Q: What does r2SCAN on HSE06 geometries give for Cr on In's site in bixbyite In2O3 [Ia-3] (charge +2, spin 1/2, on the In site with 6 O at a mean 2.19 Å, about C2 symmetry, nucleus: Cr with 6 O at 1.73 to 2.24 Å, part of the defect and with the most spin)?
A: The spin density integrated over the atom's Voronoi cell is 1.116 electrons.

Q: What does DFT (PBEsol) give for the band of the symmetric C-H stretch of CH3 bonded to Si (3 modes per cell) at the reacting site after the step O-H* + SiMe3(NMe2) → O-SiMe3* + HNMe2 on amorphous HfO2 with 6.7 OH per nm² (1.2 nm² cell) (remark: one small patch, and a learned potential made the glass; the product may have lower forms)?
A: The mean bond length ⟨r⟩ of the stretching bonds is 1.105 angstrom.